First-principles data

fluorite-type SiO2 [Fm-3m]; PET-OMAD-S (machine-learned potential); ΔE (vs. P212121 phase) 1127 meV atom⁻¹